DFT results

Task: estimate the r2SCAN meta-GGA result for strontium nitrate (Sr(NO3)2) (Pa-3, No. 205).
Answer: mean surface energy of the equilibrium morphology 0.26 J/m^2, area fraction of the dominant facet family in the Wulff shape 69 %, Wulff shape flatness 1, elongation of the Wulff polyhedron 1, equilibrium morphology sphericity 0.92 and formation energy at a particle size of 5 nm -1.143 eV/atom

Q: What does r2SCAN meta-GGA give for Y3Ge2Sb (Pmmn, No. 59)?
A: The mean surface energy of the equilibrium morphology is 0.68 J/m^2, the area fraction of the dominant facet family in the Wulff shape is 59 %, the Wulff shape flatness is 1.42, the elongation of the Wulff polyhedron is 1.07, the equilibrium morphology sphericity is 0.83 and the formation energy at a particle size of 5 nm is -0.908 eV/atom.

Task: estimate the r2SCAN meta-GGA result for Li2AgNbSi4O12 (P21).
Answer: mean surface energy of the equilibrium morphology 0.33 J/m^2 and area fraction of the dominant facet family in the Wulff shape 81 %

Task: estimate the r2SCAN+U result for Ba2NiPtO6 (P-3m1, No. 164).
Answer: mean surface energy of the equilibrium morphology 0.76 J/m^2, area fraction of the dominant facet family in the Wulff shape 77 %, Wulff shape flatness 1, elongation of the Wulff polyhedron 3.33, equilibrium morphology sphericity 0.79 and formation energy at a particle size of 5 nm -1.734 eV/atom

Task: estimate the r2SCAN meta-GGA result for Th2Ta (I4/mcm, No. 140).
Answer: mean surface energy of the equilibrium morphology 1.31 J/m^2, Wulff shape flatness 1, elongation of the Wulff polyhedron 1.05, equilibrium morphology sphericity 0.98 and formation energy at a particle size of 5 nm 0.569 eV/atom

Task: estimate the r2SCAN meta-GGA result for natisite-type Na2TiGeO5.
Answer: mean surface energy of the equilibrium morphology 0.77 J/m^2, Wulff shape flatness 1.75, elongation of the Wulff polyhedron 1, equilibrium morphology sphericity 0.85 and formation energy at a particle size of 5 nm -2.352 eV/atom

Q: What does r2SCAN meta-GGA give for TiTaC2 (R-3m, No. 166)?
A: The mean surface energy of the equilibrium morphology is 1.70 J/m^2, the area fraction of the dominant facet family in the Wulff shape is 100 %, the Wulff shape flatness is 1, the elongation of the Wulff polyhedron is 1, the equilibrium morphology sphericity is 0.81 and the formation energy at a particle size of 5 nm is -0.728 eV/atom.